Calculated properties

crystal; space group; system; observed; theory; theoretical minimum direct band gap [eV]
wurtzite magnesium sulfide; -; -; -; PBEsol; 3.306
alpha-sodium aluminate; -; under uniaxial strain of -1% in the [11̄00] direction; -; revPBE; 4.925
pyrargyrite silver thioantimonite; -; -; -; HSE06; 2.377
monoclinic RhCoLi₂O₄; C2/m, #12; ε_biax = -0.5% in the (100) plane; -; SCAN; 1.778
Mo4SSe4Te3; Pm; -; -; optB86b-vdW; 0.779
YBi2O4Cl; P4/mmm; +2.25% uniaxial strain along [001]; -; GW (G0W0@PBE); 2.623
CaTiO3; P4mm; -; CaTiO3 (orthorhombic perovskite, Pnma): smallest direct gap 3.5 eV (Gamma-Gamma, approximate); HSE06; 4.504
monoclinic K₂Ge₂Se₅; P2₁/m, #11; -; -; MS2; 2.263